Calculated properties

* Ba<sub>2</sub>Pt<sub>4</sub>AgZn<sub>3</sub> (space group P-4m2): DFT (r2SCAN) formation energy -0.62 eV/atom